DFT results

Calculations on In₄AlPAs₄ in Cm (+2% (001) biaxial strain, out-of-plane dimension fixed) with r²SCAN yield an energy relative to the unstrained cell of 9.283 meV/atom and a mean in-plane stress, positive in tension of 2.699 GPa. Calculations on SbNO in I212121 (-4.5% uniaxial strain along [001]) with r²SCAN yield a mean electron mass of 0.44 m_e. With r²SCAN+D3(BJ)-ATM, we obtain for calcium yttrium selenide (Ca₂YSe₃) in P3̄m1 a volume of 24.8 Å³/atom. Calculations on Ti₃SeTe₅ in P3m1 with mBEEF yield a theoretical band gap of 0.00 eV. Calculations on LaCoSiP in P4/nmm with PBEsol yield a lowest optical phonon at the zone centre (negative if imaginary) of 67.42 cm⁻¹. Calculations on CuAu-ordered CuInS₂ in P4̄m2 ((001) biaxial strain, ε = +0.8%) with PBE0 yield a theoretical smallest direct gap of 1.271 eV and a median energy of the optical transitions of 6.000 eV. Experiment gives unstrained CuInS2 (tetragonal, I-42d) a band gap of 1.5 eV (direct). Calculations on rock-salt HgS with r²SCAN yield an energy of formation of -0.04 eV/atom. When HgS (P3121) is measured, the formation enthalpy is -58.2 kJ/mol (298 K, red form). With HSE12s+SOC, we obtain for nickel indium phosphide (Ni₅InP) in P4/mmm a volume of 12.0 Å³/atom. With v2-sregTM, we obtain for intermetallic Ti₈Fe₆IrPt in I4/mmm ((110) biaxial strain, ε = -3%) a density of states within about 0.4 eV of the Fermi level of 0.829 states/eV per atom. With GAM, we obtain for La4NiPdN4 in Cmmm (+3.6% biaxial strain in the (001) plane) a density of states within about 0.2 eV of the Fermi level of 0.244 states/eV per atom. With LDA, we obtain for Nb2WSi3C6 in P3m1 (+2.25% shear strain between [11-20] and [0001]) a density of states within about 0.4 eV of the Fermi level of 0.393 states/eV per atom. With HSE06+BSE, we obtain for zircon-type LuVO₄ (remark: doubtful) a binding energy of the lowest direct exciton of 1.077 eV and a refractive index at 589 nm with excitons of 2.173. With HSE06, we obtain for intermetallic Nb₈Mn in I4/mmm a theoretical band gap of 0.00 eV. With WC, we obtain for intermetallic MnCo₂In in Fm3̄m a density of states within about 0.2 eV of the Fermi level of 0.996 states/eV per atom, a mean Fermi velocity of 1.893 10⁵ m/s, a spin polarisation near the Fermi level of 10.11 % and a largest spin moment on one atom of 2.994 μB. With PET-MAD-S 1.6 (machine-learned potential), we obtain for Ba₂N₆IBr in Pm a volume of 21.9 Å³/atom. Calculations on C6H12N4O8Ge in P-1 with rVV10 (remark: doubtful) yield a mean electron mass of 8.14 m_e.